compound	space group	functional	shear modulus [GPa]	Young's modulus [GPa]
Sc$_{16}$Cu$_{32}$Ga$_{15}$As	Im$\bar{3}$m	DFT-r2SCAN	40	108